Computed values

compound	space group	system	method	remark	maximum site-projected spin moment [μ_B]
L12 MnPd3	-	(111) surface, 6.7 Å film	r²SCAN	-	4.264
VSi2O6	C2/c	(001) surface, 5.0 Å film	HSE12s	-	0.841
FeGaAl	I4mm	(100) surface, 12.1 Å film	MGGAC	-	3.003
triclinic sodium manganese pyrophosphate	P-1, No. 2	-	r²SCAN	-	4.404
rhombohedral CuF6Y	R-3, No. 148	-	r2SCAN+rVV10	-	1.267
triclinic Bi3Fe3O12PbTi	P1, No. 1	-	PBEsol	not the ground state	3.669
hexagonal BaCF2MnO3	P6_3/m, No. 176	-	GAM	-	4.576
trirutile-type nickel tantalate	-	(100) surface, 9.5 Å film	HSE06	-	1.748
NaAl11N12	P1	middle pair	r²SCAN	-	0.566
orthorhombic Ni5Si	Cmmm, No. 65	neutral vacancy on the Ni sublattice (VNi) (site 3 of 3), 36-atom cell	HSEsol	-	0.816
monoclinic K2Mn3S4	P2/c, No. 13	-	r²SCAN	not the ground state	4.392
Rb2MnSe2	Ibam	-	r2SCAN+rVV10	not the ground state	4.461
cubic F6KMnRb	F-43m, No. 216	(110) surface, 11.8 Å film	r²SCAN	-	2.572
tetragonal FeK2O6Ti	P4mm, No. 99	-	HISS	-	2.753
trigonal AsI6MnTl	P312, No. 149	-	GAM	-	4.468
rhombohedral MnNiSe3	R-3, No. 148	-	HSE06	not the ground state; doubtful	3.735
tetragonal I5K2Mn	I4mm, No. 107	(100) surface, 8.3 Å film	r2SCAN+rVV10	-	4.119
tetragonal NbO4V	I4_1/a, No. 88	-	PBEsol+U	-	1.893
vacancy-ordered double perovskite cesium tellurium bromide	-	neutral vacancy on the Cs sublattice (VCs), 36-atom cell	BEEF-vdW	doubtful: the cell's symmetry or starting geometry may have kept it from a lower structure	0.032
monoclinic BaCu4Rb19Sb8	Cm, No. 8	-	LDA	doubtful	0.000
orthorhombic aluminum tetraoxycarbide	Cmc2_1, No. 36	Re on the Al site (ReAl) (site 3 of 3), 1 in 16	HSE06	doubtful: two programs disagree under PBEsol	0.856
monoclinic CrF4Na2	P2_1/c, No. 14	-	r²SCAN	-	3.270
yttrium oxide	-	film with its surfaces parallel to the (001) planes, about 13 Å thick, with Gd for the outermost Y	PBEsol	-	6.764
GdMnGe2O7	Cmme	-	r²SCAN	-	6.757
ilmenite-type sodium manganese trichloride	-	(10-11) surface, 10.8 Å film	MGGAC	-	4.599
ScInCrF6	C2	(100) surface, 11.6 Å film	TASK	-	3.842
KNdW2O8	C2/m	-	DD-RSH-CAM	-	2.929
orthorhombic copper germanate	-	-	r2SCAN+rVV10	not the ground state	0.713
monoclinic Cl5Cr2F2ITl4	C2/m, No. 12	-	HSE06	-	3.283
orthorhombic CrGaMgS4	Imma, No. 74	-	LDA	-	2.668
monoclinic O6Ta2V	C2/m, No. 12	Cl on the O site (Cl(O)) (next to 1 Ta), 1 in 24	LDA	-	2.576
RbCrVCl6	-	(11-20) film, about 9 Å thick, with F for the outermost Cl	PBEsol	-	3.028